Simulation summary

Q: What does r2SCAN meta-GGA give for a disordered solid solution of Zr₀.₇₄₃Po₀.₂₅₇O₂ (space group Fm3̄m) (remark: The cell didn't keep the structure that is given, since its atoms lie 0.38 Å (rms) from their sites, so its values are those of a distorted form)?
A: The average length of the zirconium–oxygen bonds in this structure is 2.28 Å and the average length of the polonium–oxygen bonds in this structure is 2.40 Å.

Q: What does r2SCAN meta-GGA give for a disordered solid solution of Ga₀.₆₃₃B₀.₃₆₇N (space group P6₃mc) (remark: The cell didn't keep the structure that is given, since its atoms lie 0.28 Å (rms) from their sites, so its values are those of a distorted form)?
A: The average length of the gallium–nitrogen bonds in this structure is 1.93 Å and the average length of the boron–nitrogen bonds in this structure is 1.68 Å.

Task: estimate the r2SCAN meta-GGA result for a random alloy of Cu1.5In0.5O (space group Pn-3m) (remark: The cell didn't keep the structure that is given, since its atoms moved up to 1.4 Å from their sites, so its values are those of a distorted form).
Answer: average length of the copper–oxygen bonds in this structure 1.86 Å and average length of the indium–oxygen bonds in this structure 2.48 Å

Q: What does r2SCAN meta-GGA give for a disordered solid solution of Ga₁.₇₅Sb₀.₂₅O₃ (space group C2/m) (remark: The cell didn't keep the structure that is given, since its atoms moved up to 1.1 Å from their sites, so its values are those of a distorted form)?
A: The average length of the gallium–oxygen bonds in this structure is 1.96 Å and the average length of the antimony–oxygen bonds in this structure is 2.24 Å.

Q: What does r2SCAN meta-GGA give for a disordered solid solution of Ge₀.₂₅Pt₀.₇₅O₂ (space group P4₂/mnm) (remark: The cell didn't keep the structure that is given, since the atoms of one kind of site moved 0.22 Å together, so its values are those of a distorted form)?
A: The average length of the germanium–oxygen bonds in this structure is 1.91 Å and the average length of the platinum–oxygen bonds in this structure is 2.00 Å.

Task: estimate the r²SCAN+rVV10 result for a disordered solid solution of In₀.₆₂₅Mo₀.₃₇₅P (space group F4̄3m) (remark: The cell didn't keep the structure that is given, since its atoms lie 0.42 Å (rms) from their sites, so its values are those of a distorted form).
Answer: average length of the indium–phosphorus bonds in this structure 2.56 Å and average length of the molybdenum–phosphorus bonds in this structure 2.41 Å

Task: estimate the r2SCAN meta-GGA result for a random alloy of Zn0.5Cu0.5WO4 (space group P2/c) (remark: The cell didn't keep the structure that is given, since it was strained by 4%, so its values are those of a distorted form).
Answer: average length of the zinc–oxygen bonds in this structure 2.13 Å and average length of the copper–oxygen bonds in this structure 2.09 Å

Q: What does r²SCAN+rVV10 give for a random alloy of Cd0.636Ge0.364Se (space group P63mc) (remark: The cell didn't keep the structure that is given, since its atoms moved up to 2.4 Å from their sites, so its values are those of a distorted form)?
A: The average length of the cadmium–selenium bonds in this structure is 2.67 Å and the average length of the germanium–selenium bonds in this structure is 2.76 Å.

Q: What does r²SCAN+rVV10 give for a disordered solid solution of Pb₀.₆₂₅Fe₀.₃₇₅S (space group Fm3̄m) (remark: The cell didn't keep the structure that is given, since its atoms moved up to 1.3 Å from their sites and it was strained by 6%, so its values are those of a distorted form)?
A: The average length of the lead–sulfur bonds in this structure is 3.01 Å and the average length of the iron–sulfur bonds in this structure is 2.82 Å.

Q: What does r2SCAN meta-GGA give for a random alloy of La1.3Bi0.7Sn2O7 (space group Fd-3m) (remark: The cell didn't keep the structure that is given, since the atoms of one kind of site moved 0.21 Å together, so its values are those of a distorted form)?
A: The average length of the lanthanum–oxygen bonds in this structure is 2.56 Å and the average length of the bismuth–oxygen bonds in this structure is 2.58 Å.

Q: What does r²SCAN+U give for a random alloy of Ni0.667Cu0.333Nb2O6 (space group Pbcn) (remark: The cell didn't keep the structure that is given, since the atoms of one kind of site moved 0.08 Å together, so its values are those of a distorted form)?
A: The average length of the nickel–oxygen bonds in this structure is 2.07 Å and the average length of the copper–oxygen bonds in this structure is 2.07 Å.

Task: estimate the r²SCAN+rVV10 result for a disordered solid solution of Sn₀.₇₃₃Y₀.₂₆₇Te (space group Fm3̄m) (remark: The cell didn't keep the structure that is given, since its atoms moved up to 1.8 Å from their sites and it was strained by 9%, so its values are those of a distorted form).
Answer: average length of the tin–tellurium bonds in this structure 3.38 Å and average length of the yttrium–tellurium bonds in this structure 3.11 Å

Q: What does r²SCAN+rVV10 give for a disordered solid solution of GaTe₀.₁₁₄S₀.₈₈₆ (space group P6₃/mmc) (remark: The cell didn't keep the structure that is given, since the atoms of one kind of site moved 0.13 Å together, so its values are those of a distorted form)?
A: The average length of the gallium–tellurium bonds in this structure is 2.61 Å and the average length of the gallium–sulfur bonds in this structure is 2.34 Å.

Q: What does r²SCAN+rVV10 give for a random alloy of Cd0.75Pb0.25S (space group P63mc) (remark: The cell didn't keep the structure that is given, since its atoms moved up to 1.5 Å from their sites, so its values are those of a distorted form)?
A: The average length of the cadmium–sulfur bonds in this structure is 2.54 Å and the average length of the lead–sulfur bonds in this structure is 2.85 Å.

Task: estimate the r²SCAN+rVV10 result for a random alloy of SnTe0.233Sb0.767 (space group Fm-3m) (remark: The cell didn't keep the structure that is given, since the atoms of one kind of site moved 0.16 Å together and it was strained by 5%, so its values are those of a distorted form).
Answer: average length of the tin–tellurium bonds in this structure 3.17 Å and average length of the tin–antimony bonds in this structure 3.10 Å

Task: estimate the r²SCAN+rVV10 result for a disordered solid solution of Pb₀.₉₃₃Zn₀.₀₆₇Te (space group Fm3̄m) (remark: The cell didn't keep the structure that is given, since its atoms moved up to 1.3 Å from their sites, so its values are those of a distorted form).
Answer: average length of the lead–tellurium bonds in this structure 3.25 Å and average length of the zinc–tellurium bonds in this structure 3.36 Å

Task: estimate the r2SCAN meta-GGA result for a random alloy of Lu2Ru0.25Ti1.75O7 (space group Fd-3m) (remark: The cell didn't keep the structure that is given, since the atoms of one kind of site moved 0.18 Å together, so its values are those of a distorted form).
Answer: average length of the ruthenium–oxygen bonds in this structure 1.99 Å and average length of the titanium–oxygen bonds in this structure 1.95 Å

Task: estimate the r2SCAN meta-GGA result for a disordered solid solution of SrHf₀.₂₅Ru₀.₇₅O₃ (space group I4/mcm) (remark: The cell didn't keep the structure that is given, since the atoms of one kind of site moved 0.23 Å together, so its values are those of a distorted form).
Answer: average length of the hafnium–oxygen bonds in this structure 2.05 Å and average length of the ruthenium–oxygen bonds in this structure 1.99 Å

Q: What does r²SCAN+U give for a disordered solid solution of Ni₀.₇₅Ge₀.₂₅O (space group Fm3̄m) (remark: The cell didn't keep the structure that is given, since its atoms moved up to 1.4 Å from their sites and it was strained by 12%, so its values are those of a distorted form)?
A: The average length of the nickel–oxygen bonds in this structure is 2.23 Å and the average length of the germanium–oxygen bonds in this structure is 2.53 Å.

Task: estimate the r2SCAN meta-GGA result for a disordered solid solution of Re₀.₂₅Hf₀.₇₅ (space group P6₃/mmc) (remark: The cell didn't keep the structure that is given, since the atoms of one kind of site moved 0.46 Å together, its atoms lie 0.47 Å (rms) from their sites and it was strained by 11%, so its values are those of a distorted form).
Answer: mean Re–Re bond distance in the given structure 3.07 Å, average length of the rhenium–hafnium bonds in this structure 3.05 Å and mean Hf–Hf bond distance in the given structure 3.17 Å

Q: What does r2SCAN meta-GGA give for a random alloy of Gd0.75Bi1.25Sn2O7 (space group Fd-3m) (remark: The cell didn't keep the structure that is given, since the atoms of one kind of site moved 0.27 Å together, so its values are those of a distorted form)?
A: The average length of the gadolinium–oxygen bonds in this structure is 2.48 Å and the average length of the bismuth–oxygen bonds in this structure is 2.56 Å.

Q: What does r²SCAN+rVV10 give for a disordered solid solution of W₀.₇₅Pt₀.₂₅Se₂ (space group P6₃/mmc) (remark: The cell didn't keep the structure that is given, since its atoms lie 0.35 Å (rms) from their sites, so its values are those of a distorted form)?
A: The average length of the tungsten–selenium bonds in this structure is 2.55 Å and the average length of the platinum–selenium bonds in this structure is 2.69 Å.

Task: estimate the r²SCAN+U result for a disordered solid solution of V₀.₆₂₅Ti₀.₃₇₅O₂ (space group Pmma) (remark: The cell didn't keep the structure that is given, since the atoms of one kind of site moved 0.15 Å together, so its values are those of a distorted form).
Answer: average length of the vanadium–oxygen bonds in this structure 1.94 Å and average length of the titanium–oxygen bonds in this structure 1.96 Å